When the recoil ejection of GeH from the surface of hydrogen-terminated germanium (100) in the 2×1 reconstruction (one H at each end of every dimer) (one run with GeH recoiling as a unit at an initial 8.04 eV along the outward normal, bound to the surface by 3 Ge–Ge bonds, its Ge starting 1.45 Å below the uppermost atom, 1.28 nm² supercell at 0 K) is calculated with r²SCAN molecular dynamics, the mag. moment on the GeH (atomic spheres, 12.97 fs) is 0.00 μ_B, the mag. moment on the GeH (atomic spheres, 25.45 fs) is 0.00 μ_B, the mag. moment on the GeH (atomic spheres, 39.38 fs) is 0.00 μ_B, the mag. moment on the GeH (atomic spheres, 55.92 fs) is 0.00 μ_B, the mag. moment on the GeH (atomic spheres, 76 fs) is 0.07 μ_B and the mag. moment on the GeH (atomic spheres, 97.51 fs) is 0.16 μ_B.